Calculated properties

We ran HSE06 ΔSCF on r²SCAN+rVV10 geometries on a surface Al atom (bonded to 3 N, and to F of the adsorbate; 1.8 Å below the adsorbate-free surface's top heavy atom; one of 2 alike) beside intact adsorbed WF6 on AlN(0001) with a 3:4 ratio of adsorbed F to top-layer Al (surface coverage 1.00 nm⁻²) (remark: its lab check passed, but had no case like this; the slab has an unscreened polarization field; the slab's own field lowers the top's lines by roughly 0.55 eV against the substrate's; its calibration, in a metal, may not carry over; a bond of the surface opens) and found that its BE(Al 2p3/2) relative to E_vac of the surface prior to adsorption (single-line experimental calibration) is 80.59 eV.

We ran PBEsol ΔSCF on r²SCAN+rVV10 geometries on a surface Al atom (bonded to 9 Al, and to Ti of the adsorbate; 0.1 Å above the adsorbate-free surface's top heavy atom; one of 2 alike) beside intact adsorbed Ti(NMe2)4 on bare Al(111) (coverage 0.91 per nm²) (remark: its lab check passed, but had no case like this; partly dissociated, with a bond stretched by over 18%) and found that its EB(Al 2p3/2) (EF = 0, calibrated to one experimental line) is 72.52 eV and its Al 2p3/2 binding energy shift relative to the substrate peak is -0.13 eV.

We ran HSE06 ΔSCF on r²SCAN+rVV10 geometries on a surface Al atom (bonded to 3 O, and to C of the adsorbate; 0.1 Å below the adsorbate-free surface's top heavy atom) beside intact adsorbed AlMe3 on bare amorphous Al2O3 substrate (surface coverage 0.90 nm⁻²) (remark: its lab check passed, but had no case like this; one small patch, and a learned potential made the glass; its calibration, in a metal, may not carry over; at best metastable, as a reacted form is lower) and found that its BE(Al 2p3/2) relative to E_vac of the surface prior to adsorption (single-line experimental calibration) is 79.48 eV.